Computed values

r2SCAN+rVV10 run on InGeTe (R-3m) finished: V/N = 31.1 Å³/atom
r²SCAN run on stannite Cu2CdGeSe4 (I-42m) finished: V/N = 23.1 Å³/atom
r²SCAN run on PuAc2O6 (#164) finished: heat of formation = -3.29 eV/atom
HSE run on Ag2S3 (#15) finished: heat of formation = 0.00 eV/atom
r2SCAN+DMFT at 600 K with a fixed double counting run on L12 MnZn3 (Pm-3m) finished: magnetic-ion PDOS normalized to the total DOS at the poorer DMFT gap edge (0 when the gap is absent or determined by a wide band) = 0.00 %, average long-lived magnetic moment of the Mn atoms from DMFT = 2.17 Bohr magnetons
r²SCAN run on TaNa2H6 (#189) finished: bulk modulus B = 52 GPa
r²SCAN run on Rb2NaScF6 (Fm-3m) finished: net magnetic moment μ = 0.00 μB per atom
diffusion Monte Carlo on cohesion (with LDA's fixed nodes, against r2SCAN) run on Ba4MgC4N8F2 (#14) finished: DMC correction to the cohesive energy = -0.03 eV/atom
r2SCAN+U+rVV10 run on Mn5Te4O12Cl2 (#14) finished: ρ = 4.88 g/cm³, formation energy ΔE_cp relative to the most competing phases = -18 meV/atom
r²SCAN run on Hf5ScN5 (#12) finished: shear modulus of elasticity = 142.6 GPa, elastic modulus = 357 GPa
diffusion Monte Carlo on cohesion (with LDA's fixed nodes) run on tin sesquioxide (#148) finished: E_coh (DMC) = 4.67 eV/atom
r²SCAN run on AlTi4N2 (#63), (023) facet finished: work function Φ = 3.61 eV
r2SCAN+rVV10 run on Sb4Te3Se3 (#160) finished: net magnetic moment μ = 0.00 μB per atom
r²SCAN run on FeMnGe2 (#4), (010) facet finished: surface formation energy = 0.99 J/m^2
a photovoltaic cell's simulation (drift-diffusion, with HSE06's gap and AMSET on r2SCAN's bands) run on Al4InSb5 (#44) finished: PCE under solar illumination = 9.3 %, FF under sunlight = 77 %, short-circuit current per unit incident power under solar illumination = 166 mA/W, Voc (solar illumination) = 0.72 V
rev-vdW-DF2 run on Bi2SeS2 (Pnma) finished: net magnetic moment μ = 0.00 μB per atom